Q: What does DFT-LDA give for a nanosheet of Janus SnSSe (2 ML) (remark: doubtful)?
A: The electron affinity is 5.26 eV.

Q: What does DFT (PBE) give for the GaInO$_3$(10$\bar{1}$1) surface [R$\bar{3}$] (d$_{slab}$ = 8.6 Å) (remark: doubtful: it includes the strain energy of another functional's geometry)?
A: The surface energy is 1.40 J/m².

Task: estimate the DFT (PBE) result for the TaWGe$_2$Si$_2$(010) surface [Amm2] (d$_{slab}$ = 9.3 Å) (remark: doubtful: it includes the strain energy of another functional's geometry).
Answer: surface energy 1.91 J/m²

Task: estimate the r2SCAN+rVV10 result for Hf$_2$ZrTiWN$_5$ [Imm2] (remark: doubtful: it includes the strain energy of another functional's geometry).
Answer: formation energy -1.64 eV per atom

Q: What does r2SCAN meta-GGA give for a (100) slab of HfTiO$_4$ (hafnium titanate) [Pmma] (d$_{slab}$ = 7.8 Å)?
A: The ionization potential is 7.07 eV.

Q: What does PET-OMat-S+D3(BJ) (machine-learned potential) give for CsSrI3 [P1] (remark: doubtful)?
A: The volume is 51.9 Å³ per atom.

Task: estimate the DFT (PBE) result for the Fe$_3$Co$_2$(0001) surface [R$\bar{3}$m] (d$_{slab}$ = 8.2 Å).
Answer: mean distance to the nearest neighbour 2.366 Å, distance between the film's outermost nuclei 7.011 Å and shortest distance between two atoms 2.280 Å

Q: What does r2SCAN meta-GGA give for the D024 TiNi$_3$(0001) surface (d$_{slab}$ = 14.4 Å)?
A: The work function is 5.13 eV.